amorphous SiO$_{2}$ surface with 4.1 OH groups per nm², band of the C-H stretch of CH2 bonded to C and N (the lower in wavenumber of 2 such; one mode per cell) at the reacting site after the step O-H* + O-Hf(NEtMe)3* → (O)2Hf(NEtMe)2* + HNEtMe (earlier: Hf(NEtMe)4 binds at O-H and loses NEtMe as HNEtMe), 1.5 nm² cell
functional: r2SCAN+rVV10
remark: such values missed their lab check in r2SCAN+rVV10; one small patch, and a learned potential made the glass; the product may have lower forms
harmonic frequency ω: 2954 cm^-1
Morse estimate of the anharmonic vibrational wave number: 2822 cm^-1
harmonic vibrational frequency upon H-to-D isotopic substitution: 2155 cm^-1

Si(001)-(2×1):H surface (termination intact outside the sites involved), band of the symmetric Si-H stretch of SiH3 bonded to Ge (one mode per cell) at the reacting site after the step SiH3Cl(g) → SiH3* + Cl* (at neighbouring atoms of two dimers in one row (bare Ge and bare Ge)), 2.4 nm² cell
functional: r2SCAN+rVV10
remark: the product may have lower forms
harmonic frequency ω: 2207 cm^-1
Morse estimate of the anharmonic vibrational wave number: 2130 cm^-1
harmonic vibrational frequency upon H-to-D isotopic substitution: 1571 cm^-1